Computed values

Task: estimate the DFT (PBEsol) result for a neutral Pd vacancy (site 1 of 3) in Ca<sub>4</sub>RhPd<sub>3</sub> in P4/mmm, #123 (32-atom cell).
Answer: D(E) averaged from about 0.4 eV below to about 0.4 eV above E<sub>F</sub> 0.382 states/eV per atom

Q: What does DFT (PBEsol) give for O-site P in iron sesquioxide in R-3c, #167 (1 in 24)?
A: The D(E) averaged from about 0.4 eV below to about 0.4 eV above E<sub>F</sub> is 0.761 states/eV per atom, the spin polarisation of the electronic states near the Fermi level is -68.40 % and the maximum atom-resolved spin moment is 1.295 μB.

Q: What does HSE06 hybrid DFT give for BaIn<sub>2</sub>Sb in P4mm, #99?
A: The D(E) averaged from about 0.4 eV below to about 0.4 eV above E<sub>F</sub> is 0.232 states/eV per atom.

Task: estimate the DFT-LDA result for a neutral Mg interstitial in MgYSn<sub>2</sub> in I-42m, #121 (32-atom cell).
Answer: D(E) averaged from about 0.4 eV below to about 0.4 eV above E<sub>F</sub> 0.312 states/eV per atom

Q: What does r2SCAN meta-GGA give for SrCaMg<sub>8</sub>Ge<sub>6</sub> in I4/mmm, #139?
A: The D(E) averaged from about 0.4 eV below to about 0.4 eV above E<sub>F</sub> is 0.146 states/eV per atom and the formation energy referenced to the P4/mmm phases of SrMg<sub>4</sub>Ge<sub>3</sub> and CaMg<sub>4</sub>Ge<sub>3</sub> is 1.054 meV/atom.

Task: estimate the r2SCAN+SOC result for RuNiCu in P3m1.
Answer: D(E) averaged from about 0.4 eV below to about 0.4 eV above E<sub>F</sub> 1.136 states/eV per atom

Task: estimate the r2SCAN meta-GGA result for Cd substituting for Pd (site 1 of 3) in Sr2Pd4ZnP3 in P-4m2 (1 in 16).
Answer: D(E) averaged from about 0.4 eV below to about 0.4 eV above E<sub>F</sub> 0.429 states/eV per atom

Q: What does DFT (PBEsol) give for a neutral N interstitial in PtCu8 in I4/mmm (27-atom cell)?
A: The D(E) averaged from about 0.4 eV below to about 0.4 eV above E<sub>F</sub> is 0.329 states/eV per atom.

Q: What does OFR2 give for Na substituting for Zr in Zr2Ti2VN5 in R-3m (1 in 8) (remark: doubtful: the cells may differ in a second way, such as a distortion that only some of them made, so their differences needn't come from the stated change)?
A: The D(E) averaged from about 0.4 eV below to about 0.4 eV above E<sub>F</sub> is 0.431 states/eV per atom.

Task: estimate the r2SCAN+SOC result for In-site Sn in AgZnIn in P3m1, #156 (1 in 9).
Answer: D(E) averaged from about 0.4 eV below to about 0.4 eV above E<sub>F</sub> 0.312 states/eV per atom

Q: What does r2SCAN meta-GGA give for Sn-site Bi in U<sub>2</sub>Ru<sub>2</sub>Sn in P4/mbm, #127 (1 in 6)?
A: The D(E) averaged from about 0.4 eV below to about 0.4 eV above E<sub>F</sub> is 1.947 states/eV per atom.

Task: estimate the r2SCAN+SOC result for Ba<sub>2</sub>SnGe in P2<sub>1</sub>/m, #11.
Answer: D(E) averaged from about 0.4 eV below to about 0.4 eV above E<sub>F</sub> 0.454 states/eV per atom

Task: estimate the DFT (PBEsol) result for Ca2Au4AgAl3 in C222.
Answer: D(E) averaged from about 0.4 eV below to about 0.4 eV above E<sub>F</sub> 0.412 states/eV per atom

Q: What does HSEsol give for CoIn6 in P4/mmm?
A: The D(E) averaged from about 0.4 eV below to about 0.4 eV above E<sub>F</sub> is 0.501 states/eV per atom.

Task: estimate the DFT (PBEsol) result for Ti-site Zr in TiAuAl<sub>2</sub> in P4/mmm, #123 (8.33% Zr).
Answer: D(E) averaged from about 0.4 eV below to about 0.4 eV above E<sub>F</sub> 0.475 states/eV per atom

Q: What does HSE06 hybrid DFT give for ScMnSi in P4/nmm, #129?
A: The D(E) averaged from about 0.4 eV below to about 0.4 eV above E<sub>F</sub> is 0.313 states/eV per atom, the spin polarisation of the electronic states near the Fermi level is -41.74 % and the maximum atom-resolved spin moment is 4.094 μB.

Q: What does r2SCAN meta-GGA give for Mo substituting for V in D022 VPd3 in I4/mmm (12.5% Mo)?
A: The D(E) averaged from about 0.4 eV below to about 0.4 eV above E<sub>F</sub> is 0.843 states/eV per atom, the spin polarisation of the electronic states near the Fermi level is 36.07 %, the total magnetic moment per cell is 9.367 μB and the maximum atom-resolved spin moment is 1.644 μB.

Q: What does vdW-DF3-opt1 give for a neutral B interstitial in CaCu2Ge in P63/mmc (32-atom cell)?
A: The D(E) averaged from about 0.4 eV below to about 0.4 eV above E<sub>F</sub> is 0.359 states/eV per atom.

Task: estimate the OFR2 result for Li<sub>3</sub>Ag<sub>4</sub>Au<sub>4</sub> in Cm, #8.
Answer: D(E) averaged from about 0.4 eV below to about 0.4 eV above E<sub>F</sub> 0.260 states/eV per atom

Task: estimate the rMS-RPBEl result for Ru<sub>2</sub>ZnAl<sub>3</sub> in P4/mmm, #123.
Answer: D(E) averaged from about 0.4 eV below to about 0.4 eV above E<sub>F</sub> 0.282 states/eV per atom

Task: estimate the GAM result for P-site S (site 2 of 2) in Ta<sub>5</sub>As<sub>2</sub>P<sub>3</sub> in P-6m2, #187 (1 in 9).
Answer: D(E) averaged from about 0.4 eV below to about 0.4 eV above E<sub>F</sub> 0.187 states/eV per atom

Task: estimate the r2SCAN+SOC result for Hf<sub>2</sub>Rh in Fd-3m, #227.
Answer: D(E) averaged from about 0.4 eV below to about 0.4 eV above E<sub>F</sub> 0.810 states/eV per atom

Task: estimate the r2SCAN+rVV10 result for tetragonal copper(II) chromite in I4<sub>1</sub>/amd, #141 (remark: doubtful: the cell's symmetry or starting geometry may have kept it from a lower structure).
Answer: D(E) averaged from about 0.4 eV below to about 0.4 eV above E<sub>F</sub> 0.474 states/eV per atom

Q: What does DFT-LDA give for YNi<sub>2</sub>Ga in P6<sub>3</sub>/mmc, #194?
A: The D(E) averaged from about 0.4 eV below to about 0.4 eV above E<sub>F</sub> is 0.612 states/eV per atom.

Q: What does DFT-LDA give for Ti5Co6Cu in C2/m?
A: The D(E) averaged from about 0.4 eV below to about 0.4 eV above E<sub>F</sub> is 0.936 states/eV per atom.

Q: What does HSE06 hybrid DFT give for Be substituting for Ge in Hf2Ge in I4/mcm (25% Be)?
A: The D(E) averaged from about 0.4 eV below to about 0.4 eV above E<sub>F</sub> is 0.584 states/eV per atom.

Q: What does DFT-LDA give for silver orthoarsenate in P-43n, #218?
A: The D(E) averaged from about 0.4 eV below to about 0.4 eV above E<sub>F</sub> is 0.326 states/eV per atom.

Q: What does HSE06 hybrid DFT give for Zr<sub>4</sub>Pd<sub>2</sub>BiSb<sub>5</sub> in I-42m, #121?
A: The D(E) averaged from about 0.4 eV below to about 0.4 eV above E<sub>F</sub> is 0.419 states/eV per atom.

Task: estimate the SG4 result for Li substituting for Mg (site 3 of 3) in Mg5Y3 in Cmmm (1 in 20).
Answer: D(E) averaged from about 0.4 eV below to about 0.4 eV above E<sub>F</sub> 0.868 states/eV per atom

Task: estimate the r2SCAN meta-GGA result for RuFe<sub>2</sub>Ga in F-43m, #216.
Answer: D(E) averaged from about 0.4 eV below to about 0.4 eV above E<sub>F</sub> 0.710 states/eV per atom, spin polarisation of the electronic states near the Fermi level -48.34 % and maximum atom-resolved spin moment 2.898 μB

Q: What does r2SCAN meta-GGA give for Hf<sub>3</sub>ZrTi<sub>4</sub>Mn<sub>4</sub>Ru<sub>4</sub> in P-43m, #215 (remark: doubtful)?
A: The D(E) averaged from about 0.4 eV below to about 0.4 eV above E<sub>F</sub> is 0.725 states/eV per atom, the spin polarisation of the electronic states near the Fermi level is -65.51 %, the maximum phonon frequency at Γ (simulation cell) is 249.5 1/cm, the maximum atom-resolved spin moment is 1.732 μB, the m<sub>L</sub> (most magnetic element) is 0.020 μB and the formation energy referenced to the F-43m phases of ZrTiMnRu and HfTiMnRu is 0.683 meV/atom.

Q: What does DFT (PBEsol) give for Ti<sub>4</sub>InGeN<sub>2</sub> in P-6m2, #187?
A: The D(E) averaged from about 0.4 eV below to about 0.4 eV above E<sub>F</sub> is 0.530 states/eV per atom.